First-principles data

crystal, case, functional, remark, "lowest principal value of the elastic dipole (positive if it expands the crystal) (charge +1, Fermi level at the valence band top) [eV]", "middle principal value of the elastic dipole (positive if it expands the crystal) (charge +1, Fermi level at the valence band top) [eV]", "highest principal value of the elastic dipole (positive if it expands the crystal) (charge +1, Fermi level at the valence band top) [eV]"
θ-aluminium oxide, "substitutional magnesium on the aluminum site neighboring substitutional magnesium on the aluminum site, in its lowest form at each charge", HSE06 hybrid DFT, the supercell may bias an open shell's anisotropy; not checked against measurements, 7.8, 19.6, 22.0
4H-carborundum, "substitutional magnesium on the silicon site neighboring substitutional nitrogen on the carbon site, in its lowest form at each charge", HSE06 hybrid DFT, not checked against measurements, -0.4, 5.5, 14.0